DFT results

Within HSE06, Cs2CuTaSe4 in Fddd is found to have a calculated bandgap energy of 2.57 eV.